Calculated properties

Mg5Al7O16 [P2/m], (100) surface, ending in half a plane of O over MgAl, 2 O and Mg2Al2O4 and, on the other side, ending in half a plane of O over Mg2Al2O4, 2 O, 2 Al, 2 O, Mg2Al2O4, 2 O and MgAl by DFT (r2SCAN) -> mean surface energy 1.94 J/m², mean tensile surface stress averaged over directions -0.5 N/m
Ta5Ge3 [I4/mcm, #140], (001) slab, terminated by TaGe2 over 2 Ta and, on the other side, terminated by 2 Ta over Ge by DFT (r2SCAN) -> mean surface energy 2.62 J/m², mean tensile surface stress averaged over directions 2.3 N/m
Fe3Co4Ga [P4/mmm, #123], (101) slab, terminated by half a layer of Co over FeGa, 2 Co and 2 Fe and, on the other side, terminated by half a layer of Co over 2 Fe, 2 Co and FeGa by DFT (r2SCAN) -> mean surface energy 2.78 J/m², mean tensile surface stress averaged over directions 1.9 N/m
Zr4NiN2 [Cmcm, #63], (001) slab, terminated by ZrNi over Zr and, on the other side, terminated by Zr over N by DFT (r2SCAN) -> mean surface energy 2.30 J/m², mean tensile surface stress averaged over directions 2.4 N/m